First-principles data

Q: What does DFT (r2SCAN) give for Ti4V2Ga3 [C2/m] (remark: With all its spins parallel, the crystal lies 79 meV per spin above this order in r2SCAN, which is far less than in the model. So its spins don't follow the model, and none of these values can be relied on)?
A: The average vanadium spin moment with its induced spin polarisation included is 2.01 μB.

Task: estimate the DFT (r2SCAN) result for VCr [Imma, orthorhombic] (remark: With all its spins parallel, the crystal lies 9.5 meV per spin above this order in r2SCAN, which is far less than in the model. So its spins don't follow the model, and none of these values can be relied on).
Answer: average vanadium spin moment with its induced spin polarisation included 0.99 μB and average chromium spin moment with its induced spin polarisation included 1.54 μB

Q: What does DFT (r2SCAN) give for Sc2Ti2BiSb [I4mm, tetragonal]?
A: The average titanium spin moment with its induced spin polarisation included is 1.72 μB.

Task: estimate the r2SCAN+U result for CaEu(OH)2Cl2 [P3m1].
Answer: average europium spin moment with its induced spin polarisation included 6.99 μB